Q: What does rev-vdW-DF2 give for SiH2N(CH3)2 adsorbed at the Ni-terminated (100) face of δ-Ni2Si, with axes b < a < c (remark: this method missed its lab check)?
A: The E_f (vs. CH4(g), NH3(g), SiH4(g), H2(g)) is -0.81 eV.

Task: estimate the RPBE//rev-vdW-DF2 result for CHNCHC on the Co/Si-terminated (100) surface of CoSi (remark: the same calculation in rev-vdW-DF2 missed its lab check).
Answer: formation energy relative to CH4(g), NH3(g) and H2(g) 5.94 eV